According to r2SCAN meta-GGA, a (01-12) slab of Au4Ca2LaSr in R-3m (half a plane of Ca termination above 2 Au) has an outward relaxation of surface Ca atoms relative to the slab center of -0.10 Å.
According to r2SCAN meta-GGA, a (011) slab of cesium triborate in P212121 (O termination above CsB) has an outward relaxation of surface O atoms relative to the slab center of -0.06 Å.
According to r2SCAN meta-GGA, a (111) slab of monoclinic barium bismuthate in C2/m (O termination above O and O) has an outward relaxation of surface O atoms relative to the slab center of -0.46 Å.
According to r2SCAN meta-GGA, the (121) surface of YScS3 in Pnma (ending in S over 2 S) has an outward relaxation of surface S atoms relative to the slab center of -0.11 Å.
According to r2SCAN+rVV10, a (100) slab of NSbSr2Zn in P21/m (N termination above 2 Sr) has an outward relaxation of surface N atoms relative to the slab center of -0.09 Å.
At the r2SCAN+rVV10 level, a (0001) slab of 1T-zirconium diselenide in P-3m1 (Se termination above Zr) shows an outward relaxation of surface Se atoms relative to the slab center of 0.01 Å.
At the r2SCAN meta-GGA level, a (0001) slab of Au2Th in P6/mmm (half a plane of Au termination above Th) shows an outward relaxation of surface Au atoms relative to the slab center of -0.20 Å.
According to r2SCAN+rVV10, a (11-20) slab of ordered Cd0.5Zn0.5Se in R3m (CdZnSe2 termination above CdZnSe2) has an outward relaxation of surface Zn atoms relative to the slab center of -0.62 Å and an outward relaxation of surface Cd atoms relative to the slab center of -0.37 Å.